First-principles data

With HSE, we obtain for K2CdGeS4 (space group C2) (on the lattice of K2CdSnS4) a computed band-gap energy of 3.26 eV. With r²SCAN, we obtain for Ge2Sn4SiC (space group Amm2) (-1.6% uniaxial strain along [100]) a lattice parameter along the a axis of 4.059 angstrom, a b-axis lattice constant of 8.271 angstrom, a c-axis lattice parameter of 11.88 angstrom, a calculated density of 5.499 g cm⁻³, a nearest-neighbor distance averaged over all atoms of 2.332 angstrom and a minimum distance from Ge to its nearest neighbors of 2.074 angstrom. Calculations on Cd3SSeTe (space group P3m1) with r²SCAN yield a volume of 29.6 Å3/atom. With rMS-RPBEl, we obtain for Fr2GeCl4 (space group I4/mmm) a volume of 38.6 Å3/atom. Calculations on Ir4NiSi2 (space group R-3m) with r²SCAN (remark: without LO-TO splitting) yield a highest-frequency Γ mode without LO–TO splitting of 363 1/cm. With GGA-PBEsol, we obtain for ordered Lu2Se2.5S0.5 (space group P-1) a volume of 25.3 Å3/atom. Calculations on MgCd3SeTe3 (space group Amm2) with optPBE-vdW yield a direction-averaged hole mass mh (harmonic mean) of 0.210 m_0. Calculations on Sr2CoO2Cl2 (space group I4/mmm) with BLYP (remark: without LO-TO splitting) yield a highest-frequency Γ mode without LO–TO splitting of 451 1/cm. Calculations on Fe3PbSn2 (space group P6/mmm) with PBEsol+SOC (remark: not the ground state) yield an average DOS within approximately ±0.2 eV of the Fermi level of 0.814 states/eV per atom, a largest atomic spin magnetic moment of 1.954 μ_B and a largest orbital moment magnitude on any atom of 0.067 μ_B. Calculations on Re3S3SeTe2 (space group Cm) with GGA-PBEsol (remark: doubtful: it includes the strain energy of another functional's geometry) yield a formation energy of -0.16 eV/atom. With B3PW91, we obtain for LaIn2BiTe2S2 (space group P2/m) a computed band-gap energy of 0.96 eV. Calculations on CaSiPAs (space group I212121) with r²SCAN yield a direction-averaged hole mass mh (harmonic mean) of 0.367 m_0. With HSE12+SOC, we obtain for In3AlAs2P2 (space group P3m1) a computed band-gap energy of 1.42 eV. Calculations on wurtzite-stannite Ag2ZnSiS4 (-1% biaxial strain in the (001) plane) with GGA-PBEsol yield a static relative permittivity of 9.2. Calculations on ZnZr3 (space group P-6m2) with GGA-PBEsol yield a bulk elastic modulus of 90 GPa. Calculations on V4CuRe3As4 (space group I4mm) with HSEsol yield a computed band-gap energy of 0.00 eV. With HSE, we obtain for ordered In0.25Al0.75P (space group P-43m) a computed Eg (direct) of 2.428 eV. With AM05, we obtain for CaSiTeO6 (space group P-6c2) (+4.5% uniaxial strain along [0001]) a volume of 12.5 Å3/atom. Calculations on CTi2 (space group P-3m1) with HSE yield an average DOS within approximately ±0.2 eV of the Fermi level of 0.427 states/eV per atom and a Fermi-surface average of vF of 3.956 10⁵ m/s. With r²SCAN, we obtain for CeFeGe3 (space group I4mm) a volume of 18.0 Å3/atom. Calculations on Pt5Ga (space group Cmmm) with PET-OMAD-S (machine-learned potential) yield a formation energy of -0.29 eV/atom. With HSE, we obtain for InBPAs (space group Pmm2) a computed band-gap energy of 0.00 eV. Calculations on Lu2Ag2Se3S (space group Cm) (at 2 GPa) with GGA-PBEsol (remark: without LO-TO splitting) yield a highest-frequency Γ mode without LO–TO splitting of 292 1/cm. With r²SCAN, we obtain for Li3Ti3Ir3SnSi2 (space group Imm2) (+0.75% biaxial strain in the (100) plane) a lowest Γ-point phonon frequency excluding acoustic modes (imaginary reported as negative) of 99.17 1/cm. Calculations on ordered In0.5Al0.5N (space group Pmn2_1) (+1.6% uniaxial strain along [010]) with GGA-PBEsol yield a computed Eg (direct) of 0.970 eV. As measured, In0.5Al0.5N (alloy, wurtzite, P63mc) has an optical gap of 2.56 eV (film, sputtered on sapphire, degenerate n-type 10^20-10^21 cm-3, Burstein-Moss shifted). With MACE-MPA-0 (machine-learned potential), we obtain for ordered Zn0.75Cd0.25O (space group Pmmm) a formation energy of -1.32 eV/atom. With N12-SX, we obtain for Pd2In (space group Fd-3m) (on the lattice of Ni2In) an average DOS within approximately ±0.2 eV of the Fermi level of 0.438 states/eV per atom. Calculations on ordered Sc0.75In0.25N (space group Pmmm) with HSE12 yield a computed band-gap energy of 2.13 eV. With MACE-MPA-0 (machine-learned potential), we obtain for RhCu2Al3 (space group Cmmm) (remark: without LO-TO splitting) a highest-frequency Γ mode without LO–TO splitting of 321 1/cm. Calculations on IrInO4 (space group I4_1md) with HSE yield a lowest Γ-point phonon frequency excluding acoustic modes (imaginary reported as negative) of 106.7 1/cm. Calculations on Li2Nb2Se3S (space group P3m1) (-1.5% uniaxial strain along [11-20]) with PET-OMAD-S+D3(BJ) (machine-learned potential) (remark: without LO-TO splitting) yield a highest-frequency Γ mode without LO–TO splitting of 411 1/cm. Calculations on Ta2HfC2Si (space group I4mm) with r²SCAN yield a formation energy of -0.41 eV/atom.